DFT results

With GGA-PBEsol, we obtain for a Va_Rh (q = 0) center in rhombohedral Ti₂RhC (space group R-3m) (cell size N_atoms = 28) a DOS near EF (about ±0.4 eV) of 0.669 states/eV per atom.

Calculations on the (100) face of orthorhombic WPt₅ (space group Cmmm) (film 7.8 angstroms in thickness) with EAM (force field) yield a surface energy σ of 2.16 J m⁻².

With r2SCAN+D3(BJ)-ATM, we obtain for rhombohedral In₂Ga₃Al₂P₇ (space group R3m) (remark: doubtful: it includes the strain energy of another functional's geometry) an enthalpy of formation of -0.51 eV/atom.

With HSE12s+SOC, we obtain for the (10-10) face of rhombohedral La₂Sc (space group R32) (film 5.3 angstroms in thickness) a calculated band gap of 0.00 eV.

With GGA-PBEsol, we obtain for the (11-20) face of hexagonal Fe₂Co (space group P-6m2) (film 6.1 angstroms in thickness) (remark: doubtful) a net magnetic moment μ of 1.60 μB per atom.

With GGA-PBEsol, we obtain for the (001) face of tetragonal IrPd₈ (space group I4/mmm) (film 5.8 angstroms in thickness) a surface energy σ of 2.02 J m⁻².

Calculations on LaH2Cl (space group R-3m) with HISS yield a calculated band gap of 3.61 eV.

With r²SCAN, we obtain for a (001) film of KHgSe (about 7 Å thick (on the ordered crystal's own axes)) a VBM depth below vacuum of 3.38 eV.

With r²SCAN, we obtain for Ag substituting for In in La2Fe2In (space group P4/mbm) (1 in 6) a substitution energy E_sub of 1.03 eV.

With GGA-PBEsol, we obtain for the (11-20) face of hexagonal Ti₄AuC₂As (space group P-6m2) (film 7.7 angstroms in thickness) a surface energy σ of 2.21 J m⁻².

With r2SCAN+rVV10, we obtain for a Fe_Mn center in tetragonal Ti₂MnIr₂CoAl₂ (space group P-4m2) (on 1 of 4 sublattice sites) (remark: doubtful) a DOS near EF (about ±0.4 eV) of 0.379 states/eV per atom, a spin polarisation in the vicinity of the Fermi level of 12.81 %, a total spin magnetic moment of the cell of 8.142 μB and a largest atomic spin magnetic moment of 2.780 μB.

Calculations on the (100) face of tetragonal Ta₂Nb (space group I4/mmm) (film 6.6 angstroms in thickness) with r²SCAN yield a DOS near EF (about ±0.2 eV) of 1.198 states/eV per atom.